DFT results

- K₃BSb₂ (C2/c, no. 15), lattice fixed to that of K₃BAs₂: DFT-HSE06 computed E_g^dir 1.931 eV, reciprocal of the direction-averaged inverse hole effective mass 0.575 m_0